DFT results

CaBeSbH [P3m1, No. 156] by GGA-PBEsol -> static permittivity 16.1
Cs2AcLaSe3S [Pm] by B3PW91 (remark: doubtful: it includes the strain energy of another functional's geometry) -> energy of mixing from Cs2AcLaS4 and Cs2AcLaSe4 in the P2/m structure 5.354 meV/atom
Y4AgCd intermetallic [P4/mmm, No. 123] by HSE (remark: doubtful: it includes the strain energy of another functional's geometry) -> energy of formation -0.21 eV/atom
MgHgGe2P4 [I-4, No. 82] by GGA-PBEsol (remark: doubtful) -> mean electronic relative permittivity 12.71, long-wavelength refractive index (mean over directions) 3.565
potassium indium sulfide KInS2 [P3m1, No. 156] by GGA-PBEsol -> calculated smallest direct gap 1.748 eV
SnSi7 [Cmm2] by PET-OMAD-S (machine-learned potential) (remark: without LO-TO splitting) -> top optical phonon 493 cm-1
calcium vanadium boride CaVB4 [P6/mmm, No. 191], lattice fixed to that of CaNbB4 by GGA-PBEsol -> phonon-limited resistivity at 300 K 25.4 μΩ cm
Sb2O3 [P-42_1c, No. 114] by mTASK -> calculated band gap 3.84 eV; vs lab value: Sb2O3 (phase not stated): band gap = 4.2 eV
Ge3SnTe4 [I-42m], on the lattice of Cd3SnTe4 by PET-OMat-S (machine-learned potential) (remark: without LO-TO splitting) -> top optical phonon 131 cm-1
SrMg4Sc intermetallic [F-43m, No. 216], ε_[110] = +0.8%, uniaxial by GGA-PBEsol -> calculated band gap 0.00 eV
Ge3C [P-4m2] by GGA-PBEsol (remark: without LO-TO splitting) -> top optical phonon 552 cm-1
hafnium sulfide HfS3 [P2_1/m, No. 11], ε_[100] = +3%, uniaxial by PET-OMat-S+D3(BJ) (machine-learned potential) -> lowest optical phonon at the zone centre (negative if imaginary) 59.78 cm⁻¹
scandium copper selenide ScCuSe2 [P-42_1m, No. 113] by GGA-PBEsol -> mean electron mass 0.41 m_e
Ag2PAsO6 [P-1, No. 2] by r²SCAN -> lowest optical phonon at the zone centre (negative if imaginary) 25.05 cm⁻¹, mean electronic relative permittivity 4.068, long-wavelength refractive index (mean over directions) 2.017
zirconium cobalt nickel silicide ZrCoNiSi2 [I-4m2, No. 119] by PET-OMat-S (machine-learned potential) (remark: without LO-TO splitting) -> top optical phonon 483 cm-1
cesium lithium sulfide CsLiS [P6_3/mmc, No. 194] by TASK -> calculated band gap 4.52 eV
zinc hafnium nitride ZnHfN2 [I4_1/amd, No. 141] by r²SCAN -> energy of formation -1.19 eV/atom
Ca2La4CoNi3 intermetallic [Cm, No. 8] by r²SCAN -> density of states within about 0.4 eV of the Fermi level 0.861 states/eV per atom, highest zone-centre vibration of the computed cell 169.9 cm⁻¹, energy of mixing from CaLa2Ni2 and CaLa2Co2 in the Cmmm structure 4.057 meV/atom
Lu2PdAg intermetallic [P4/mmm, No. 123] by PET-OMat-S (machine-learned potential) -> elastic constant C44 37.35 GPa, Poisson's ratio (Hill average) 0.321, longitudinal speed of sound in a polycrystal 3.378 km/s, transverse speed of sound in a polycrystal 1.734 km/s, elastic Debye temperature 208.0 K
Pb5S4Te [R-3m, No. 166] by GGA-PBEsol -> volume 27.1 Å³/atom
Pt3Ag intermetallic [P-6m2, No. 187] by r2SCAN+rVV10 -> density of states within about 0.2 eV of the Fermi level 0.999 states/eV per atom, mean Fermi velocity 4.660 10⁵ m/s
indium gallium aluminum antimonide In3GaAlSb5 [R3m, No. 160] by HSE (remark: doubtful) -> calculated band gap 0.25 eV
L12 NbRu3 by LDA -> density of states within about 0.2 eV of the Fermi level 1.040 states/eV per atom, mean Fermi velocity 5.104 10⁵ m/s
iron copper sulfide FeCuS [P4/nmm, No. 129] by HSE (remark: without LO-TO splitting) -> top optical phonon 449 cm-1
AlGe2Sb [I-42d, No. 122], -0.8% biaxial strain parallel to (001) by HSE -> lowest optical phonon at the zone centre (negative if imaginary) 67.14 cm⁻¹
NiPt5Fe2 intermetallic [I4/mmm, No. 139], -1.2% biaxial strain parallel to (001) by HISS -> calculated band gap 0.00 eV
thallium bismuth fluoride TlBiF6 [R-3m, No. 166] by GW (G0W0 from PBEsol) -> calculated band gap 4.99 eV
manganese boride MnB2 [P6_3/mmc, No. 194] by r²SCAN -> density 5.367 g/cm³, mean distance to the nearest neighbour 1.852 Å, lattice constant a 2.931 Å, lattice constant c 12.73 Å, mean distance from the Mn site to its 10 nearest neighbours 2.203 Å; vs lab value: MnB2 (P6/mmm): density = 5.3 g/cm³
half-Heusler ScAuSn, 4 GPa by HSE -> lattice constant a 6.383 Å, density 9.211 g/cm³, mean distance to the nearest neighbour 2.764 Å, shortest distance from Sn to its first shell of neighbours 2.764 Å, longest distance from Sn to its first shell of neighbours 2.764 Å, change in volume -3.573 %; vs lab value: ScAuSn (MgAgAs type, F-43m) at ambient pressure: a = 6.419 Å
barium lanthanum copper oxide BaLaCuO4 [I4mm, No. 107] by MACE-MPA-0 (machine-learned potential) -> volume 14.7 Å³/atom
Sc2NS [P6_3/mmc, No. 194] by r²SCAN -> energy of formation -2.15 eV/atom
Mo2NiAl3 intermetallic [R-3m, No. 166] by GGA-PBEsol -> calculated band gap 0.00 eV